{"formula": "aqueous-phase rupture of the Si–O linkage by HF in SiF3-OAs(OH)2 (a cluster mimicking oxide doped with arsenic)", "case": "3 additional explicit H₂O, etchant at 1 mol L⁻¹, associative reaction path", "xc": "ωB97M-V/C-PCM//B3LYP-D4", "remark": "this method missed its lab check", "relative Gibbs energy of transition state 5 (Si–O scission, 25 °C, separated reactants = 0) [kJ mol⁻¹]": 23.3, "relative Gibbs energy of the post-reaction complex (25 °C, separated reactants as zero) [kJ mol⁻¹]": -4.9}
{"formula": "isolated system of one neutral carbon atom and one neutral scandium atom", "case": "zero of energy at infinitely separated atoms, lowest electronic state obtained", "xc": "scalar-relativistic PBE0", "remark": "not checked against measurements", "interaction energy at a separation of 1.4 Å [eV]": -0.982, "interaction energy at a separation of 1.5 Å [eV]": -2.221}
{"formula": "Ge (Fd-3m) with Ga on 3.12% of the Ge sites (1.4×10²¹ cm⁻³)", "case": "periodic array of neutral dopants, at the undoped r2SCAN lattice, no spin-orbit coupling, conduction band edge taken at L", "xc": "LAK on r²SCAN geometries", "remark": "not checked against measurements", "change in VBM energy due to doping, with the host atom cores as reference [eV]": 0.164, "unfolded weight at the valence band edge Ev [%]": 97, "VBM weight on Ga [%]": 4.3, "doping-induced conduction band edge shift (aligned at the host cores) [eV]": 0.120, "spectral weight retained by the conduction band edge [%]": 97, "percentage contribution of gallium to the conduction band minimum (CBM) [%]": 2.0}
{"formula": "the gas-phase reaction ScH3 → ScH2 + H", "xc": "PBE0-D3(BJ)", "r(Sc-H), leaving ligand, reactant geometry [angstrom]": 1.818, "sum of Wiberg-Mayer bond orders to the leaving ligand": 0.81, "compliance-based force constant of the bond that breaks [N/m]": 141, "q_Bader(LG), reactant (LG = leaving group) [e]": -0.64, "electronic dissociation energy to frozen fragments [kJ mol⁻¹]": 290}
{"formula": "Pt(MeCp)Me3 adsorbed on Si0.5Ge0.5(100), with OH on each dimer's Si and H on its Ge, on alternate sides of the row", "case": "0.82 intact molecules per nm²", "xc": "rev-vdW-DF2//r²SCAN+rVV10", "remark": "not checked against measurements; one random arrangement of the alloy", "adsorption energy (negative if bound) [eV]": -0.68}
{"formula": "the reaction TiBr* → Ti* + Br* on Si-terminated C54-TiSi2(111)", "xc": "optB88-vdW//rev-vdW-DF2", "remark": "this method puts whole depositions too far uphill", "reaction energy relative to isolated adsorbed species, without coadsorbate interactions [eV]": 1.09}
{"formula": "Si dangling bond bonded to two O atoms and one Si atom near the interface between SiO2 and Si(001) in model 2", "case": "0.9 Å into the amorphous SiO2 from interface 1, total charge 0, reaction: Si• + H2 → Si-H + H", "xc": "r²SCAN + transition-state theory with a kT/h prefactor", "remark": "one path at one site in one model; the same calculation in HSE06 missed its lab check", "log10(kf/s⁻¹) with zero-point energy correction at 125 °C": 2.7, "log10(kf/s⁻¹) with zero-point energy correction at 400 °C": 7.1}
{"formula": "an extra Na atom in amorphous MgSiO3", "case": "Fermi level at mid-gap", "xc": "HSE06 on r²SCAN geometries", "remark": "not checked against measurements; a learned potential made the glass", "q of the most stable charge state [e]": 1}
{"formula": "reaction Hacac* → acac* + H* on Al/Sc-terminated Al3Sc(111)", "case": "Hacac: acetylacetone (enol), acac: acetylacetonate", "xc": "optB88-vdW//rev-vdW-DF2", "remark": "not checked against measurements", "reaction energy relative to isolated adsorbed species, without coadsorbate interactions [eV]": -1.21}
{"formula": "the reaction Ir(CH2CHCHCH2)(Cp)* + O* → Ir(cyclo[CCHCHCHCH])(CH2CHCHCH2)* + OH* on Ir(111)", "xc": "optB88-vdW//rev-vdW-DF2", "remark": "the same calculation in rev-vdW-DF2 missed its lab check; a lower path, on which other bonds change too, may exist", "E_act vs. separately adsorbed reactants [eV]": 0.76}
{"formula": "(Zn, Ti)-codoped w-GaN with Zn on 16.7% and Ti on 16.7% of cation sites", "case": "(0001) film, equibiaxial strain -2%, one SQS realization (Ga32Zn8Ti8N48), single polarization domain", "xc": "DFT-LDA", "remark": "not checked against measurements", "piezoelectric coefficient e33 [C/m²]": 0.65, "piezoelectric coefficient e31 [C/m²]": -0.63, "piezoelectric coefficient e15 [C/m²]": -0.34, "effective piezoelectric stress coefficient e31,f of a clamped film [C/m²]": -0.85}
{"formula": "isolated system of one neutral sodium atom and one neutral technetium atom", "case": "lowest-lying state found, central collision (b = 0), energy in the centre-of-mass frame", "xc": "scalar-relativistic Hartree-Fock", "remark": "not checked against measurements", "turning-point distance for a collision energy of 3 eV [angstrom]": 2.005, "turning-point distance for a collision energy of 10 eV [angstrom]": 1.592, "turning-point distance for a collision energy of 30 eV [angstrom]": 1.280, "turning-point distance for a collision energy of 100 eV [angstrom]": 0.966, "turning-point distance for a collision energy of 300 eV [angstrom]": 0.704, "turning-point distance for a collision energy of 1000 eV [angstrom]": 0.4914}